* wet-chemical oxidation by aqueous HO2⁻ of the Ge-H bond in Ge(OH)3-H, explicit solvation by 3 extra waters, 1 molar etchant, oxidation in more than one elementary step: DLPNO-CCSD(T)/CBS//B3LYP-D4 plus ωB97M-V/SMD solvation (remark: this method missed its lab check; ωB97M-V's barriers for Ge and SiGe are far above those from measured etch rates) ΔG‡(25 °C, largest rise from reactants or any earlier minimum) 91.4 kJ/mol, log10 of the Eyring rate constant per bond (s⁻¹) at 25 °C and 1 M etchant -3.2